r²SCAN run on Li2VO3 [C2/m, monoclinic] finished: energy of formation = -2.5 eV per atom
r2SCAN+U, with Eu²⁺ and U = 5 eV run on EuSi2O2N2 [Cmc2_1, orthorhombic] finished: position of the lowest empty 4f level by r2SCAN+U = 11.8 eV, position of the highest filled 4f level by r2SCAN+U = 1.2 eV
r2SCAN+U run on LiNiFeF6 [P4_2nm, tetragonal] finished: volume = 11 Å³ per atom
r2SCAN+U run on NaNiF4 [C2] finished: energy of formation = -2.3 eV per atom